{"formula": "amorphous In-Zn oxide (In:Zn = 5:1)", "case": "O atom (neighbours In at 2.07 Å (which has 5 O), In at 2.07 Å (6 O), In at 2.26 Å (6 O), In at 2.48 Å (6 O); 2.74 Å from the defect) at an O vacancy (charge +2; the missing O was bonded to 1 In and 2 Zn; nearest metals In at 2.2 Å, Zn at 2.3 Å, Zn at 2.5 Å, In at 3.2 Å and In at 3.7 Å)", "xc": "r²SCAN with a full core hole", "remark": "such values missed their lab check; a learned potential made the glass", "shift of the onset of the O K-edge absorption (relative to the same atom without the defect) [eV]": -0.66, "shift of the centroid of the O K-edge absorption (relative to the same atom without the defect) [eV]": -0.09}
{"formula": "initially bare NiAl(110), after adsorbing 13.0 S per nm²", "case": "0.92 nm² cell", "xc": "RPBE//r²SCAN+rVV10", "remark": "a rebuilt layer, which a real surface needn't reach; r2SCAN+rVV10 missed its lab check on level shifts; r2SCAN+rVV10's magnetism here may be an artefact", "change in work function from the unmodified surface [eV]": 0.62}
{"formula": "clean monoclinic HfO2(001) slab", "case": "C atom (in C5HF6O2; bonded to O and 2 C) of reacted hexafluoroacetylacetone (enol) (split into C5HF6O2 (on Hf and O) and H (on O)), 0.95 nm⁻² coverage", "xc": "PBEsol ΔSCF on r²SCAN+rVV10 geometries", "remark": "its lab check passed, but had no case like this; the surface is metastable, as it has a lower form; other products may be lower", "core-level C 1s binding energy (from the vacuum level of the adsorbate-free surface, calibrated to one measured line) [eV]": 291.74}
{"formula": "HfZrO4", "sg": "Pc, monoclinic", "case": "carbon substituting for oxygen neighboring fluorine substituting for oxygen, polar orthorhombic phase, Hf and Zr in alternate (001) planes, charge 0, spin 1/2, on the O site with 1 Hf and 2 Zr at a mean 2.11 Å and the O site with 2 Hf and 2 Zr at a mean 2.19 Å, about C1 symmetry, nucleus: O with 2 Hf at 2.07 to 2.12 Å and 1 Zr at 2.14 Å, 4.3 Å from the atom with the most spin", "xc": "r²SCAN on HSE06 geometries", "remark": "this charge is never the stable one; in a test radical the isotropic part was over 25% off the all-electron value", "isotropic ¹⁷O hyperfine coupling a [MHz]": -11.6, "axial ¹⁷O hyperfine coupling b (A∥ = a + 2b) [MHz]": -3.42}
{"formula": "amorphous Al2O3 on β-Ga2O3(-201)", "case": "O vacancy (charge 0; 1.0 Å into the amorphous Al2O3 from the interface; nearest its centre are Al at 1.4 Å, Al at 1.7 Å and Al at 1.9 Å) in a stack", "xc": "PBEsol on HSE06 geometries", "remark": "atoms' shifts narrowly missed their lab check; one small model of the interface; the glass has partly ordered", "initial-state O 1s binding-energy shift caused by the defect (one atom 3.4 Å from the defect's centre) [eV]": 0.09, "initial-state Ga 2p binding-energy shift caused by the defect (one atom 3.5 Å from the defect's centre) [eV]": -0.03, "initial-state O 1s binding-energy shift caused by the defect (one atom 3.5 Å from the defect's centre) [eV]": 0.01, "initial-state Al 2p binding-energy shift caused by the defect (one atom 3.7 Å from the defect's centre) [eV]": -0.04}
{"formula": "gas-phase dissociative ionization e⁻ + Pt(CO)3(SMe2) → Pt(CO)3⁺ + Me2S + 2 e⁻", "xc": "r²SCAN-D4//ωB97X-D3(BJ)", "remark": "not checked against measurements", "thermochemical threshold energy at 0 K [eV]": 9.31}
{"formula": "4H-SiC", "sg": "P6_3mc, hexagonal", "case": "silicon antisite on the carbon site neighboring titanium substituting for silicon, 4H polytype, charge +3, spin 1/2, on the quasi-cubic site of C and the quasi-cubic site of Si, about Cs symmetry, nucleus: Ti with 2 Si at 2.25 to 2.29 Å and 4 C at 2.33 to 2.63 Å, part of the defect and with the most spin", "xc": "PBEsol on HSE06 geometries", "remark": "not checked against measurements; the ground state is unsure", "quadrupole coupling eQVzz/h of ⁴⁷Ti [MHz]": -68.5}
{"formula": "NiCl on I-precovered (5.7 nm⁻²) Ni-terminated δ-Ni2Si(100), b<a<c", "case": "surface cell area 1.05 nm²", "xc": "rev-vdW-DF2", "remark": "this method missed its lab check on clean surfaces", "formation energy (against Ni(s), HCl(g) and H2(g)) [eV]": -1.53, "change in adsorption energy from the clean surface (positive if weaker) [eV]": -0.18}
{"formula": "Er in place of Al at the 180° domain wall on (11-20) in wurtzite AlN", "case": "the armchair inversion boundary, charge 0, one defect per 107 Å² of wall", "xc": "r²SCAN+rVV10", "shortest bond of Er (at its best place at the wall) [Å]": 2.14, "Bader charge of Er (at its best place at the wall) [e]": 1.90, "shortest bond of Er (in its preferred domain) [Å]": 2.14, "Bader charge of Er (in its preferred domain) [e]": 1.89}
{"formula": "theta-Al2O3", "case": "aluminum monovacancy neighboring hydrogen at an interstitial site, charge +1, spin 3/2, on the Al site with 4 O at a mean 1.77 Å, about Cs symmetry, nucleus: O with 2 Al at 1.91 Å, with the most spin", "xc": "HSE", "isotropic ¹⁷O hyperfine coupling a [MHz]": -15.5, "axial ¹⁷O hyperfine coupling b (A∥ = a + 2b) [MHz]": -44.4, "quadrupole coupling eQVzz/h of ¹⁷O [MHz]": -15.6, "field-gradient asymmetry η": 0.21, "net spin on the atom (in its Voronoi cell) [electrons]": 0.917, "net s spin on the atom (in its PAW sphere) [electrons]": 0.013}
{"formula": "Si", "sg": "Fd-3m, cubic", "case": "Cr_Si at the 90° Shockley partial, Burgers vector 1/6⟨112⟩, line along ⟨110⟩, glide plane (111), core structure: glide set, with the single-period reconstruction, one defect per 15.4 Å of line", "xc": "r²SCAN", "distance from Cr to its nearest atom (in the bulk, charge 0) [Å]": 2.41, "Löwdin charge of Cr (in the bulk, charge 0) [e]": 0.72, "Hirshfeld moment of Cr (in the bulk, charge 0) [μB]": 2.75, "relaxation volume (in the bulk, charge 0) [Å³]": 3.4}
{"formula": "GaP", "case": "titanium substituting for gallium, charge 0, spin 1/2, about D2 symmetry, nucleus: Ti with 4 P at 2.42 to 2.43 Å, part of the defect and with the most spin", "xc": "HSE", "remark": "transition-metal guests' couplings missed their lab check; the orbital term is left out, and may be large", "axial ⁴⁷Ti hyperfine coupling b (A∥ = a + 2b) [MHz]": 13.4}